Calculated properties

r2SCAN+D3(BJ) gives Ta₉As₂Te₁₆ in P1, #1 (closely spaced impurity pair) (remark: doubtful: the cells may differ in a second way, such as a distortion that only some of them made, so their differences needn't come from the stated change) a binding energy Eb of the defect pair (negative for attraction) of 0.043 eV. GLLB-SC gives ordered ScSBr₀.₅I₀.₅ in Pmm2, #25 (remark: doubtful) a me* of 0.85 m_0. r²SCAN gives the (001) facet of Hf₂Zr₂N₃ in C2/m, #12 (t_film = 10.8 Å) a calculated energy gap of 0.00 eV. r2SCAN+rVV10 gives Nb substituting for Mg in Mg2PN3 in Cmc21 (1 in 12) a substitution energy E_sub of 3.82 eV. HSE gives a (100)-oriented film of Ba₂OHI (~12 Å thick, indexed on the ordered crystal's axes, outermost Ba replaced by Pb) a calculated energy gap of 3.07 eV. r²SCAN gives ordered Ta₁.₅Nb₀.₅V₃Si₃ in Amm2, #38 a DOS near EF (about ±0.4 eV) of 0.612 states/eV per atom. r²SCAN gives the (100) facet of WSi₂C₃ in Imm2, #44 (t_film = 7.6 Å) a DOS near EF (about ±0.2 eV) of 0.260 states/eV per atom. HSE predicts that Ta₆VMo₅C₂N₆ in Cm, #8 (dopants far apart) has a DOS near EF (about ±0.4 eV) of 0.341 states/eV per atom. r²SCAN gives a neutral Ru-on-Pt antisite (site 1 of 2) in Mo3RuIrPt in Amm2 (36-atom cell, from the pure elements) a ΔEf of 0.39 eV. optB86b-vdW gives Te(Al) in cubic AlP (doped with 6.25% tellurium) (remark: doubtful) a total spin magnetic moment of the cell of 0.007 Bohr magnetons and a highest spin magnetic moment among all atomic sites of 0.000 Bohr magnetons. r²SCAN gives the (110) facet of GdHg in Pm-3m, #221 (t_film = 7.8 Å) a DOS near EF (about ±0.2 eV) of 0.825 states/eV per atom, a spin polarisation in the vicinity of the Fermi level of 24.38 % and a highest spin magnetic moment among all atomic sites of 7.529 Bohr magnetons. r²SCAN gives Ir(Ti) (6-fold site) in epsilon-TiO (1 of 18 replaced) (remark: doubtful: the cells may differ in a second way, such as a distortion that only some of them made, so their differences needn't come from the stated change) a mean dopant-site bond length (CN = 6) of 2.221 Å. PET-OMat-S (machine-learned potential) gives CrPt₄ in I4/m, #87 an arithmetic mean of the Voigt and Reuss shear moduli of 80.49 GPa, a modulus of elasticity (Hill average) of 214.0 GPa, an elastic constant C11 of 301.9 GPa, an elastic constant C12 of 147.0 GPa, an elastic constant C13 of 176.0 GPa and an elastic constant C33 of 280.7 GPa. BLYP predicts that Bi(S) (site 2 of 6) in Mg₃Cd₄S₆Se in Cm, #8 (1 of 12 replaced) has a total spin magnetic moment of the cell of 1.003 Bohr magnetons and a highest spin magnetic moment among all atomic sites of 0.462 Bohr magnetons. rVV10 predicts that P(Se) (site 1 of 4) in TaMoS₂Se₂ in P3m1, #156 (1 of 12 replaced) has a substitution energy E_sub of 1.17 eV. HSE12s predicts that the (110) facet of Pd₃CuZn in Cmcm, #63 (t_film = 7.9 Å) has a work function of 4.59 eV. GGA-PBEsol predicts that the (100) facet of ordered In₂S₁.₅Se₁.₅ in C2, #5 (t_film = 14.7 Å) has a γ_surf of 0.37 J/m^2. PET-MAD-S 1.6 (machine-learned potential) gives TaPt in Cmcm, #63 a lowest zone-center optical phonon frequency (negative if imaginary) of 91.81 cm-1. HISS+SOC predicts that a nanosheet of ordered GaTe₀.₂₅S₀.₇₅ in Cm, #8 (1-layer slab) has a calculated energy gap of 2.57 eV. rev-vdW-DF2 gives Sb(Te)⁰ (site 1 of 3) in Sb₂SeTe₂ in P-1, #2 (30-atom cell, chemical potentials of the pure elements) (remark: doubtful: it includes the strain energy of another functional's geometry) a ΔEf of 0.76 eV. SevenNet-l3i5+D3(BJ) (machine-learned potential) gives V(Zn)⁰ in BaCaZnTe₃ in Cmcm, #63 (36-atom cell, chemical potentials of the pure elements) a ΔEf of 1.26 eV. r²SCAN predicts that K(Ba) in BaOsF₆ in R-3m, #166 (1 of 4 replaced) has a total spin magnetic moment of the cell of 9 Bohr magnetons and a highest spin magnetic moment among all atomic sites of 1.333 Bohr magnetons. HISS predicts that BaGa2Si2 in Cmcm has a DOS near EF (about ±0.4 eV) of 0.104 states/eV per atom. SG4 predicts that the (11-20) facet of NiBiTe in P3m1, #156 (t_film = 12.0 Å) (remark: doubtful: it includes the strain energy of another functional's geometry) has a γ_surf of 0.78 J/m^2. GGA-PBEsol predicts that the (11-20) facet of ordered Ta₀.₅Nb₀.₅N in P-6m2, #187 (t_film = 8.8 Å) has a work function of 4.32 eV. HSE gives a (010) film of Sr2Ag2Ge (about 12 Å thick (on the ordered crystal's own axes), with Au for the outermost Ag) a work function of 2.98 eV. r²SCAN predicts that Cr(Fe) in Mn₃FeP₂ in Pm, #6 (1 of 4 replaced) (remark: doubtful) has a lattice parameter along the a axis of 6.078 Å, a cell parameter along the b axis of 3.525 Å, a lattice constant c of 6.905 Å, a mean dopant-site bond length (CN = 4) of 2.286 Å and a relative change in mean atomic volume of 2.263 %. GGA-PBEsol gives Be(B) in InAl₂BP₄ in Amm2, #38 (1 of 4 replaced) a substitution energy E_sub of -1.19 eV. WC predicts that Ni(Mn) in Mn₂CoB₂ in Cmmm, #65 (doped with 8.33% nickel) has a DOS near EF (about ±0.4 eV) of 0.707 states/eV per atom, a spin polarisation in the vicinity of the Fermi level of -5.78 %, a total spin magnetic moment of the cell of 28.71 Bohr magnetons and a highest spin magnetic moment among all atomic sites of 2.017 Bohr magnetons. MACE-MPA-0 (machine-learned potential) gives the (100) facet of YHfNi in P4/nmm, #129 (t_film = 13.3 Å) a γ_surf of 1.31 J/m^2. vdW-DF3-opt2 gives Cl(F) (2-fold site) in LiTl₄F₅ in I4/m, #87 (1 of 15 replaced) a calculated width of the largest electronic gap close to EF of 2.452 eV and a calculated gap between the highest occupied and lowest unoccupied levels of 2.452 eV. LDA predicts that a (110)-oriented film of CrRh₄ (approximately 13 Å thick, {210} in cubic notation) (remark: doubtful) has a work function of 4.93 eV.